Simulation summary

| compound | space group | system | method | result |
|---|---|---|---|---|
| PbCdSeTe | R3m, #160 | -0.8% uniaxial strain along [0001] | PBEsol | wavenumber of the lowest-lying optical phonon at the Brillouin zone centre (negative if imaginary) 61.58 cm^-1 |
| ScNbTe3 | R-3, #148 | - | PET-OMAD-S (machine-learned potential) | wavenumber of the lowest-lying optical phonon at the Brillouin zone centre (negative if imaginary) -57.32 cm^-1 |
| InAl3O6 | R-3, #148 | - | MACE-MPA-0 (machine-learned potential) | wavenumber of the lowest-lying optical phonon at the Brillouin zone centre (negative if imaginary) 131.5 cm^-1 |
| trigonal Se | P3221 | -2.4% biaxial strain in the (10-10) plane | PBE+D3(BJ) | wavenumber of the lowest-lying optical phonon at the Brillouin zone centre (negative if imaginary) 130.4 cm^-1 |
| Hg4Zn4S7Se | P3m1 | - | PET-OMat-S (machine-learned potential) | wavenumber of the lowest-lying optical phonon at the Brillouin zone centre (negative if imaginary) 19.39 cm^-1 |
| cubic diamond (C) | - | +2% biaxial strain in the (110) plane | PBEsol+D3(BJ) | wavenumber of the lowest-lying optical phonon at the Brillouin zone centre (negative if imaginary) 1244 cm^-1 |
| Mg2ZnO3 | P-3m1, #164 | -3.6% uniaxial strain along [0001], other dimensions held | PBE | wavenumber of the lowest-lying optical phonon at the Brillouin zone centre (negative if imaginary) 150.7 cm^-1; average ε∞ 3.677; static refractive index n(0) averaged over directions 1.918 |
| zincblende SnGe | - | +3% biaxial strain in the (001) plane, other dimensions held | LDA | wavenumber of the lowest-lying optical phonon at the Brillouin zone centre (negative if imaginary) 220.1 cm^-1 |